Computed values

LDA on r²SCAN+rVV10 geometries run on a free-standing (111) film of 5 cation layers cut from polar orthorhombic (Pca21) HfO2, polar axis c, in-plane lattice relaxed, with areas as cut, with 1 × (OH⁻ added on the positive face and H⁺ added on the negative face) per 45 Å² cell (remark: not checked against measurements; sensitive to the arrangement of H) finished: E_vac(P+ face) − E_vac(P− face) = 0.04 eV
LDA on r²SCAN+rVV10 geometries run on unsupported 8-cation-layer (111) slab cleaved from ferroelectric o-Hf0.5Zr0.5O2 (Pca21), polar axis c, Hf and Zr in alternate planes, with 4 H2O taken up on each face per 45 Å² cell (remark: not checked against measurements; some molecules are loosely bound and turn easily; sensitive to the arrangement of H) finished: E_vac(P+ face) − E_vac(P− face) = -4.06 eV